Within PET-OMat-S (machine-learned potential), Cs3KSc4Te8 [Imm2] is found to have a volume per atom of 36 A^3/atom.